amorphous InGaZnO4 with a low mass density of 5.24 g cm⁻³, In atom (neighbours O at 2.08, 2.09, 2.10 and 2.33 Å; nearest metal Zn at 3.01 Å; 1.84 Å from the defect) with the most spin in its sphere at an O vacancy (charge +1; the missing O was bonded to 2 In and 2 Zn; nearest metals In at 1.8 Å, In at 2.1 Å, Zn at 2.2 Å, Zn at 2.3 Å and Ga at 3.4 Å) / r2SCAN (remark: a learned potential made the glass; this form is never the stable one in HSE06) / s-orbital spin population in the atom's PAW sphere 0.106 electrons / p spin population ρp inside the atom's PAW sphere 0.098 electrons / nd↑ − nd↓ in the atom's PAW sphere 0.003 electrons